| Formula | Space group | Case | Method | Volume [Å³/atom] |
|---|---|---|---|---|
| PtTi₄Al₅ | P4/m, no. 83 | -1.2% [001] uniaxial strain | r2SCAN | 15.7 |